[DFT (r2SCAN)] BaAl2O4 (space group Ama2), biaxially strained by +1% in the (001) plane (remark: without LO-TO splitting): top zone-centre optical mode = 930 cm-1